Computed values

1. Y(OH)$_{2}$⁺ → Y(OH)⁺ + OH (gas phase): ωB97M-V//ωB97X-D3(BJ) (remark: not checked against measurements) dissociation energy at 0 K 5.46 eV
2. gaseous Ru(Me-amd), name: (N,N'-dimethylacetamidinato)ruthenium: r2SCAN-D4//ωB97X-D3(BJ) (remark: not checked against measurements; a ground state's spin is unsure; not a one-electron transition, so may not be a spectrum's first strong band) vertical ionization energy 6.17 eV
3. bare m-HfO$_{2}$($\bar{1}$11) surface, ordered monolayer of the thiol C2H6S (R-SH → RS* + H*, R = ethyl, H* on a surface anion): rev-vdW-DF2 (remark: not checked against measurements; a small difference, which magnifies errors; at one density or more, protons moved, so the layer isn't quite the equation's product) reaction energy per added molecule (on going from 2.29 to 4.58 per nm², negative if favourable) -1.0 eV
4. α-quartz SiO2 (P3221), P on Si's site next to a vacancy of Si, charge -3, atom: Si with 5 O at 1.63 to 1.83 Å, 1.8 Å from the defect: r2SCAN Bader charge of Si (ground state) 3.25 e, change in the Bader charge of Si (from the perfect crystal) 0.02 e
5. gaseous [GaMe2(OiPr)]2: PBE0-D3(BJ) Ga-C distance (centre to ligand) 1.958 Å, Ga-O distance (centre to ligand) 1.961 Å, intrinsic atomic orbital charge on the central Ga 0.96 e, Bader charge on the central Ga 1.55 e, distance between the two central atoms 2.978 Å
6. aqueous cleavage of the Si-H bond of Si(SiH3)3-H (a cluster model of silicon) by acid hydrolysis with H3O⁺, adduct-free direct pathway, 1 M etchant, 3 added explicit waters: r2SCAN-D4/SMD//B3LYP-D4 (remark: this method missed its lab check; the change with temperature is unreliable; probably too high, as the hydronium must stay beside the bond) log10 of the Eyring rate per bond in s⁻¹ (80 °C, 1 mol/L of etchant) -7.0, log10 of the Eyring rate per bond in s⁻¹ (160 °C, 1 mol/L of etchant) -4.9
7. amorphous In-Ga-Zn oxide (In:Ga:Zn = 2:1:1), O atom (bonded to 2 In, 1 Ga and 1 Zn at 1.85 to 2.46 Å), defect-free, quenched sample 6: r2SCAN (remark: such values missed their lab check; a learned potential made the glass) quadrupole coupling C_Q of ¹⁷O -2.04 MHz, field-gradient asymmetry η 0.79
8. otherwise clean Si(001)-(2×1) surface, reaction H* + H* → H2(g) (recombinative desorption) at facing atoms of two dimer rows (Si-H and Ge-H), lateral cell area of 2.36 nm²: HSE06-D3(BJ)//r2SCAN+rVV10 (remark: not checked against measurements; a bare dimer is flat rather than buckled in some state; a state with two lone dangling bonds may have a lower, spin-polarized form) reaction energy (to the separated products) 1.37 eV
9. ordered Hf$_{0.5}$Zr$_{0.5}$O$_{2}$ (Pc), point defect $\mathrm{Mn_{Hf}}$, ordered phase of the alloy, minimum-energy defect configuration at each q: HSE06 (remark: the supercell may bias an open shell's anisotropy; not checked against measurements) lowest principal value of the elastic dipole (positive if it expands the crystal) (charge -1, Fermi level at the valence band top) -7.5 eV, middle principal value of the elastic dipole (positive if it expands the crystal) (charge -1, Fermi level at the valence band top) -4.0 eV, highest principal value of the elastic dipole (positive if it expands the crystal) (charge -1, Fermi level at the valence band top) 4.2 eV
10. 4H-SiC (P6$_{3}$mc), point defect $\mathrm{Re_{Si}}$, Si(h) site, total magnetization 1 μ_B (q = 0) and 0 μ_B (q = -1): DD-r2SCAN (remark: such values missed their lab check) emission width at 0 K (electron capture at charge 0) 0.30 eV, emission width at 0 K (hole capture at charge -1) 0.31 eV
11. the reaction CH3CH* → CH3C* + H* on Si-terminated MnP-type RhSi(011) (axes b < a < c): rev-vdW-DF2 C-H distance in the transition state (breaking bond) 1.69 Å, magnitude of the transition state's imaginary frequency (rigid slab) 750 cm-1, net Bader charge on the adsorbate in the transition state -0.84 e, zero-point correction to the forward barrier -0.15 eV
12. the reaction MoO(HCl)(NH)* → MoO(NH)* + HCl* on Mo/N-terminated β-Mo2N(001): harmonic transition-state theory on rev-vdW-DF2 (remark: this method missed its lab check on barriers; the barrier may be far too high, as the path may not begin at the reactant's lowest pose; only an estimate, as no saddle converged) log10 of the forward rate constant in s⁻¹ (200 °C) 2.2, log10 of the forward rate constant in s⁻¹ (300 °C) 4.0, log10 of the forward rate constant in s⁻¹ (400 °C) 5.3, log10 of the backward rate constant in s⁻¹ (300 °C, per site at unit coverages) 2.6
13. hydroxylated α-Al2O3(0001), with 15.3 bridging OH per nm², band of the Mo-F stretch of F bonded to Mo (one mode per cell) at the reacting site after the step O-MoF5* + H2O → O-MoF4(OH)* + HF (earlier: MoF6 binds at O-H and loses F as HF), 1.4 nm² cell: r2SCAN+rVV10 (remark: the product may have lower forms) mean length of the stretching bonds 1.851 Å, Cartesian force constant between the bond's two atoms (along the bond) 23.0 eV/Å², share of the named motion in the band 77 %
14. adsorbed BCl on Ir(111): rev-vdW-DF2 shortest bond from adsorbate B to surface Ir 2.12 Å, B-Cl bond length within the adsorbate 1.74 Å
15. gas-phase dissociative electron attachment e⁻ + CNMe → CN⁻ + CH3, parent molecule: methyl isocyanide: r2SCAN-D4//ωB97X-D3(BJ) (remark: not checked against measurements) thermochemical threshold energy at 0 K 0.23 eV
16. aqueous equilibrium [AuI2]⁻ + I⁻ ⇌ [AuI3]²⁻: PBE0-D3(BJ)/SMD//B3LYP-D4 with no outer waters (remark: the same calculation in ωB97M-V/SMD missed its lab check; the method's mean absolute error on like measurements is 8.8 log units) log10 of the binding constant at 25 °C -5.3
17. Ti–Ta pair (neutral atoms, isolated), most stable electronic state found, E = 0 for the dissociated atoms: scalar-relativistic ωB97M-V (remark: not checked against measurements) interaction energy (0.7 Å apart) 631.2 eV, interaction energy (0.8 Å apart) 364.3 eV, interaction energy (0.9 Å apart) 214.4 eV
18. Ge, point defect $\mathrm{Al_{i}}$: HSE06 + a hydrogenic model with r2SCAN's band mass (remark: an unsure finite-size correction; a lower state may be missing; spin-orbit coupling matters here, and is left out; too shallow, from the light mass at Γ; this method missed its lab check) transition level above valence band (+1/0) 0.76 eV, transition level below conduction band (+1/0) 0.00 eV
19. low-density amorphous InGaZnO$_{4}$ (5.24 g/cm³), O atom (of a hydroxyl; neighbours Zn at 2.05 Å (which has 5 O), In at 2.15 Å (6 O); H at 0.971 Å; 0.97 Å from the defect) at interstitial H (charge -1; as a hydroxyl; nearest metals Zn at 2.7 Å, In at 2.7 Å, Ga at 3.0 Å, Ga at 3.1 Å and In at 3.2 Å): HSE06 on r2SCAN geometries (remark: such values missed their lab check; a learned potential made the glass; metals trap two of the electrons, and in HSE06 such forms are almost never as stable as charge +1; includes a lasting rearrangement of the glass) quadrupole coupling C_Q of ¹⁷O -6.35 MHz, field-gradient asymmetry η 0.39
20. Cu (Fm$\bar{3}$m), Ag_Cu-N_i pair, 108-site supercell, pair separation 4.03 Å, 1 common host neighbor, N coordinated by 6 Cu: RPBE on rescaled r2SCAN geometries (remark: not checked against measurements) binding energy (positive if they attract) 0.012 eV
21. cubic Y$_{2}$O$_{3}$, point defect $\mathrm{Mg_{i}}$, at the global minimum of its migration energy profile: PBEsol (remark: a rival form or path lies close; not checked against measurements) lowest principal value of the elastic dipole (positive if it expands the crystal) (charge +2, Fermi level at the valence band top) 8.4 eV, middle principal value of the elastic dipole (positive if it expands the crystal) (charge +2, Fermi level at the valence band top) 9.4 eV, highest principal value of the elastic dipole (positive if it expands the crystal) (charge +2, Fermi level at the valence band top) 11.3 eV
22. monoclinic HfO2(010) between W(110) electrodes, model's only W atom bonded to six W and two O in the electrode in a stack: PBEsol on r2SCAN geometries (remark: atoms' shifts narrowly missed their lab check; one small model of the interface) initial-state W 4f binding-energy shift (relative to the mean line inside the electrode) 0.63 eV
23. CaHfO$_{3}$ in its perovskite form, pseudomorphic (001) layer, equibiaxial strain -1%, crystal symmetry P21/m: r2SCAN+rVV10 (remark: not checked against measurements) mean bond length of Ca 2.427 Å, shortest bond of Ca 2.299 Å, effective coordination number of Ca 6.4, largest displacement of Ca from its ideal site 0.31 Å, mean bond length of Hf 2.072 Å, shortest bond of Hf 2.061 Å
24. non-crystalline Ga-Zn oxide of metal composition Ga:Zn = 2:1, O vacancy (charge +1; the missing O was bonded to 2 Ga and 1 Zn; nearest metals Ga at 1.5 Å, Zn at 2.3 Å, Ga at 2.4 Å, Ga at 3.0 Å and Ga at 3.1 Å): r2SCAN (remark: not checked against measurements; a learned potential made the glass; this form is never the stable one in HSE06) standard deviation of the whole ESR pattern from In, Ga and H hyperfine splittings 125.3 mT, standard deviation of the whole ESR pattern from In, Ga and H hyperfine splittings (without the nucleus that adds most) 3.7 mT, participation ratio of the spin (as a share of a cell of about 170 atoms) 0.030